First-principles data

A neutral Te vacancy in MnTe (space group P-3m1) (36-atom cell) was studied in PBEsol, where its average displacement of first-nearest-neighbor atoms away from the defect site equals -0.630 Å and its displacement d_max of the most displaced host atom equals 1.708 Å.